Simulation summary

[PBEsol on r2SCAN geometries] m-phase ZrO₂(010) film between TiN(001) contacts with 5.5 added oxygen atoms per square nanometer, O on N's site (4.3 Å into the electrode from the electrode's outer plane; nearest its centre are O at 0.0 Å, Ti at 2.2 Å and Ti at 2.2 Å) in a stack (remark: atoms' shifts narrowly missed their lab check; one small model of the interface): defect-induced ΔEB(Ti 2p) (initial state, averaged over 2 atoms 2.2 Å from the defect center, lower of 2 distinct values there) = 0.02 eV, defect-induced ΔEB(Ti 2p) (initial state, averaged over 2 atoms 2.2 Å from the defect center, higher of 2 distinct values there) = 0.17 eV, defect-induced Ti 2p BE shift without final-state effects (mean of 2 atoms 2.3 Å from the defect center) = -0.01 eV, defect-induced N 1s BE shift without final-state effects (mean of 2 atoms 2.9 Å from the defect center) = -0.05 eV, defect-induced N 1s BE shift without final-state effects (mean of 8 atoms 3.0 Å from the defect center) = 0.06 eV
[PBEsol on r2SCAN geometries] a-HfO₂ between two TiN(001) contacts, O on N's site (in the electrode's outer plane; nearest its centre are O at 0.0 Å, Ti at 2.0 Å and Ti at 2.2 Å) in a stack (remark: atoms' shifts narrowly missed their lab check; one small model of the interface; the stack has a lower, rebuilt form): Ti 2p ΔBE due to the defect (initial state, single atom, r = 2.0 Å from the defect centre) = 0.20 eV, defect-induced Ti 2p BE shift without final-state effects (mean of 3 atoms 2.2 Å from the defect center) = 0.04 eV, Ti 2p ΔBE due to the defect (initial state, single atom, r = 2.3 Å from the defect centre) = 0.02 eV, defect-induced N 1s BE shift without final-state effects (mean of 5 atoms 2.9 Å from the defect center) = 0.05 eV, O 1s ΔBE due to the defect (initial state, single atom, r = 2.9 Å from the defect centre) = 0.07 eV, defect-induced O 1s BE shift without final-state effects (mean of 2 atoms 3.0 Å from the defect center) = 0.07 eV
[PBEsol on r2SCAN geometries] TiN(001)/a-Al₂O₃/TiN(001) stack with 5.2 extra O atoms per nm², O vacancy (1.9 Å into the amorphous Al2O3 from the electrode's outer plane; nearest its centre are Ti at 2.2 Å, Al at 2.3 Å and O at 2.5 Å) in a stack (remark: atoms' shifts narrowly missed their lab check; one small model of the interface; the stack has a lower, rebuilt form): Ti 2p ΔBE due to the defect (initial state, single atom, r = 2.2 Å from the defect centre) = -0.41 eV, Al 2p ΔBE due to the defect (initial state, single atom, r = 2.3 Å from the defect centre) = 0.00 eV, O 1s ΔBE due to the defect (initial state, single atom, r = 2.5 Å from the defect centre) = 0.19 eV, defect-induced O 1s core-level binding energy shift (initial-state approximation, single atom at 2.7 Å from the defect centre, lower-valued of 2 groups there) = 0.19 eV, defect-induced O 1s BE shift without final-state effects (one atom 2.7 Å from the defect center, higher signed value of the 2 site types there) = 0.54 eV, N 1s ΔBE due to the defect (initial state, single atom, r = 2.7 Å from the defect centre) = 0.18 eV
[PBEsol on r2SCAN geometries] metal-insulator-metal stack of amorphous HfO₂ and amorphous SiO₂ with TiN(001) electrodes (oxygen excess of 1.7 nm⁻²), N on O's site (2.0 Å into the amorphous HfO2 from the electrode's outer plane; nearest its centre are N at 0.0 Å, Ti at 1.9 Å and Hf at 2.0 Å) in a stack (remark: atoms' shifts narrowly missed their lab check; one small model of the interface): Ti 2p ΔBE due to the defect (initial state, single atom, r = 3.6 Å from the defect centre) = -0.04 eV
[PBEsol on r2SCAN geometries] orthorhombic Hf₀.₅Zr₀.₅O₂ capacitor with TiN(111) electrodes and an excess of 5.6 oxygen atoms per nm², interstitial H (2.6 Å into the electrode from the electrode's outer plane that the polarization points towards; nearest its centre are H at 0.0 Å, Ti at 1.7 Å and Ti at 1.7 Å) in a stack (remark: atoms' shifts narrowly missed their lab check; one small model of the interface; the oxide has a head-to-head domain wall): defect-induced Ti 2p core-level binding energy shift (initial-state approximation, single atom at 1.7 Å from the defect centre, lower-valued of 2 groups there) = -0.08 eV, defect-induced Ti 2p BE shift without final-state effects (one atom 1.7 Å from the defect center, higher signed value of the 2 site types there) = 0.00 eV, Ti 2p ΔBE due to the defect (initial state, single atom, r = 1.8 Å from the defect centre) = -0.03 eV, N 1s ΔBE due to the defect (initial state, single atom, r = 1.9 Å from the defect centre) = -0.22 eV, N 1s ΔBE due to the defect (initial state, single atom, r = 2.0 Å from the defect centre) = -0.01 eV, defect-induced N 1s BE shift without final-state effects (mean of 2 atoms 2.1 Å from the defect center) = -0.02 eV
[PBEsol on r2SCAN geometries] monoclinic HfO₂(001) slab confined between the (001) faces of two Ti₃AlC electrodes, O on C's site (2.1 Å into the electrode from the electrode's outer plane; nearest its centre are O at 0.0 Å, Ti at 2.0 Å and Ti at 2.0 Å) in a stack (remark: atoms' shifts narrowly missed their lab check; one small model of the interface; the stack's own moments are left out): defect-induced Ti 2p BE shift without final-state effects (mean of 3 atoms 2.0 Å from the defect center) = 0.18 eV, initial-state ΔBE(Ti 2p) due to the defect (single atom, 3rd highest ΔBE of 3 site types 2.1 Å from defect center) = 0.01 eV, initial-state Ti 2p core-electron binding energy shift (ΔCEBE) induced by the defect on one atom lying 2.1 Å from its centre, the 2nd of 3 classes at that radius from highest to lowest value = 0.10 eV, defect-induced Ti 2p XPS binding energy shift in the initial-state approximation for the one atom of the highest-valued of 3 types located 2.1 Å from the center of the defect = 0.16 eV, defect-induced Al 2p core-level binding energy shift (initial-state approximation, single atom at 3.4 Å from the defect centre, lower-valued of 2 groups there) = -0.01 eV, defect-induced Al 2p BE shift without final-state effects (one atom 3.4 Å from the defect center, higher signed value of the 2 site types there) = 0.07 eV